Compound; Case; Functional; Remark; Local s spin magnetization inside the PAW sphere [electrons]; p-electron spin moment of the atom within its PAW sphere [electrons]; on-site d spin population (PAW sphere) [electrons]
a-GaZnO (Ga:Zn = 1:2); "Zn atom (neighbours O at 1.90, 1.92 and 1.93 Å; nearest metal Zn at 2.94 Å; 2.36 Å from the defect) at an O vacancy (charge +1; the missing O was bonded to 4 Zn; nearest metals Zn at 1.8 Å, Zn at 2.4 Å, Zn at 2.5 Å, Zn at 2.5 Å and Ga at 3.2 Å)"; r2SCAN meta-GGA; "a learned potential made the glass; this form is never the stable one in HSE06"; 0.007; 0.016; 0.015
amorphous InGaZnO4 of low density (5.24 g/cm³); "In atom (neighbours O at 2.06, 2.12, 2.13, 2.24, 2.27 and 2.60 Å; nearest metal Ga at 3.11 Å; 4.0 Å from the defect) at an O vacancy holding one H (charge 0; as H on metal; the missing O was bonded to 2 Ga and 1 Zn; nearest metals Ga at 1.8 Å, Ga at 2.0 Å, Zn at 2.3 Å, In at 3.4 Å and In at 3.9 Å)"; r2SCAN meta-GGA; "a learned potential made the glass; it may ionize in a larger cell; this form is never the stable one in HSE06"; 0.003; 0.000; 0.000